Calculated properties

Calculations on the (110) surface of SrCuGe (I41md) (7.6 Å film) with DFT (r2SCAN) yield an avg. NN distance r_NN of 2.627 Å, a z_max − z_min of the slab's atomic positions of 6.092 Å and a minimum nearest-neighbour distance of 2.324 Å.
Calculations on a Nb2MoCo(110) slab (Fm-3m) (4.4 Å thick film) with DFT (PBEsol) yield a calculated bandgap energy of 0.00 eV.
With hybrid DFT (HSE06), we obtain for a Fe5Sn(10-10) slab (P-3m1) (10.6 Å thick film) a vacuum work function of 3.64 eV.
With r2SCAN+rVV10, we obtain for Nb2Ni3Al (P63/mmc) a cell volume per atom of 13.2 Å^3/atom.